Computed values

Q: What does r2SCAN+rVV10 give for one CO2 molecule in H-containing amorphous SiOCN (11 at.% H, simulated as Si40O40N18C10H14) (at one cell's bottleneck, in a ring of 8 Si, 2 C, 1 N and 5 O atoms, centred 1.86 Å from the nearest atom of the undisturbed glass, closest contact C to H 2.35 Å, at the transition state) (remark: the glass is a bond-switching model; for the intact gas, which may also react with the glass)?
A: The harmonic wavenumber of the guest with the glass held still (highest mode) is 2390 cm-1, the harmonic wavenumber of the guest with the glass held still (2nd highest mode) is 1340 cm-1, the harmonic wavenumber of the guest with the glass held still (3rd highest mode) is 620 cm-1, the harmonic wavenumber of the guest with the glass held still (4th highest mode) is 560 cm-1, the harmonic wavenumber of the guest with the glass held still (5th highest mode) is 280 cm-1 and the harmonic wavenumber of the guest with the glass held still (6th highest mode) is 270 cm-1.

Task: estimate the r2SCAN+rVV10 result for one H2 molecule in amorphous SiO2 (at one cell's lowest site, centred 3.06 Å from the nearest atom of the undisturbed glass, closest contact H to O 2.78 Å, at rest) (remark: a learned potential made the glass).
Answer: harmonic wavenumber of the guest with the glass held still (highest mode) 4360 cm-1, harmonic wavenumber of the guest with the glass held still (2nd highest mode) 270 cm-1, harmonic wavenumber of the guest with the glass held still (3rd highest mode) 210 cm-1 and harmonic wavenumber of the guest with the glass held still (4th highest mode) 140 cm-1

Task: estimate the r2SCAN+rVV10 result for one HCl molecule in amorphous silicon oxycarbide with 9% C and no H (modelled as Si42C10O64) (at one cell's bottleneck, in a ring of 12 Si, 1 C and 11 O atoms, centred 2.72 Å from the nearest atom of the undisturbed glass, closest contact H to O 1.94 Å, at the transition state) (remark: the glass is a bond-switching model; for the intact gas, which may also react with the glass; the top is approximate, as no saddle converged).
Answer: harmonic wavenumber of the guest with the glass held still (highest mode) 2820 cm-1, harmonic wavenumber of the guest with the glass held still (2nd highest mode) 500 cm-1, harmonic wavenumber of the guest with the glass held still (3rd highest mode) 340 cm-1, harmonic wavenumber of the guest with the glass held still (4th highest mode) 150 cm-1 and harmonic wavenumber of the guest with the glass held still (5th highest mode) 100 cm-1

Task: estimate the r2SCAN+rVV10 result for one H2O molecule in non-crystalline SiOₓ of composition x = 1.5 (Si44O66 cell) (at one cell's lowest site, centred 2.78 Å from the nearest atom of the undisturbed glass, closest contact H to O 2.02 Å, at rest) (remark: the glass is a bond-switching model).
Answer: harmonic wavenumber of the guest with the glass held still (7th highest mode) 200 cm-1, harmonic wavenumber of the guest with the glass held still (8th highest mode) 120 cm-1 and harmonic wavenumber of the guest with the glass held still (9th highest mode) 100 cm-1

Task: estimate the r2SCAN+rVV10 result for one CO2 molecule in amorphous SiBCN with 8% H (modelled as Si28B24N54C8H10) (at one cell's bottleneck, in a ring of 7 Si, 4 B, 1 C and 10 N atoms, centred 2.17 Å from the nearest atom of the undisturbed glass, closest contact O to H 2.05 Å, at the transition state) (remark: the glass is a bond-switching model; for the intact gas, which may also react with the glass).
Answer: harmonic wavenumber of the guest with the glass held still (highest mode) 2420 cm-1, harmonic wavenumber of the guest with the glass held still (2nd highest mode) 1360 cm-1, harmonic wavenumber of the guest with the glass held still (3rd highest mode) 620 cm-1, harmonic wavenumber of the guest with the glass held still (4th highest mode) 570 cm-1, harmonic wavenumber of the guest with the glass held still (5th highest mode) 330 cm-1 and harmonic wavenumber of the guest with the glass held still (6th highest mode) 180 cm-1

Task: estimate the r2SCAN+rVV10 result for one CH4 molecule in amorphous phase of Si4O5N2 (at one cell's lowest site, centred 2.84 Å from the nearest atom of the undisturbed glass, closest contact H to O 2.54 Å, at rest) (remark: a learned potential made the glass).
Answer: harmonic wavenumber of the guest with the glass held still (7th highest mode) 1340 cm-1, harmonic wavenumber of the guest with the glass held still (8th highest mode) 1320 cm-1, harmonic wavenumber of the guest with the glass held still (9th highest mode) 1300 cm-1, harmonic wavenumber of the guest with the glass held still (10th highest mode) 360 cm-1, harmonic wavenumber of the guest with the glass held still (11th highest mode) 280 cm-1 and harmonic wavenumber of the guest with the glass held still (12th highest mode) 270 cm-1

Q: What does r2SCAN+rVV10 give for one CH4 molecule in hydrogenated a-Si containing 10 atomic percent hydrogen (represented by H12Si108) (at one cell's bottleneck, in a ring of 11 Si atoms, centred 0.84 Å from the nearest atom of the undisturbed glass, closest contact H to H 1.86 Å, at the transition state) (remark: a learned potential made the glass)?
A: The harmonic wavenumber of the guest with the glass held still (7th highest mode) is 1310 cm-1, the harmonic wavenumber of the guest with the glass held still (8th highest mode) is 1290 cm-1, the harmonic wavenumber of the guest with the glass held still (9th highest mode) is 1260 cm-1, the harmonic wavenumber of the guest with the glass held still (10th highest mode) is 520 cm-1, the harmonic wavenumber of the guest with the glass held still (11th highest mode) is 450 cm-1 and the harmonic wavenumber of the guest with the glass held still (12th highest mode) is 360 cm-1.

Q: What does r2SCAN+rVV10 give for one Cl2 molecule in porous organosilicate glass (SiCOH) with two methyl groups to three Si (modelled as Si27C18O45H54) (at one cell's bottleneck, centred 3.03 Å from the nearest atom of the undisturbed glass, closest contact Cl to H 2.64 Å, at the transition state) (remark: the glass is a bond-switching model; for the intact gas, which may also react with the glass; a lower path may be missing)?
A: The harmonic wavenumber of the guest with the glass held still (highest mode) is 540 cm-1, the harmonic wavenumber of the guest with the glass held still (2nd highest mode) is 60 cm-1, the harmonic wavenumber of the guest with the glass held still (3rd highest mode) is 50 cm-1, the harmonic wavenumber of the guest with the glass held still (4th highest mode) is 40 cm-1 and the harmonic wavenumber of the guest with the glass held still (5th highest mode) is 40 cm-1.